First-principles data

formula & space group & functional & energy above hull [meV/atom] & cohesive energy [eV/atom] & density [g/cm³] \\
\hline
Rb2As3 & Fmmm & r2SCAN+rVV10 & 0.0 & 2.71 & 3.81 \\